At the DFT (LDA) level, Ba on the Nb site (BaNb) in δ′-NbN (P6₃/mmc, no. 194) (1 of 24 replaced) (remark: doubtful: it includes the strain energy of another functional's geometry) shows a substitution energy of 5.25 eV.
At the DFT (r2SCAN) level, a neutral I monovacancy (VI) (site 1 of 3) in Ag1 I5 Na4 (R3̄m, no. 166) (simulation box of 30 atoms) shows a calculated largest eigenvalue gap in the neighborhood of the Fermi level of 2.179 eV and a calculated energy separation between the highest filled and lowest empty states of 0.227 eV.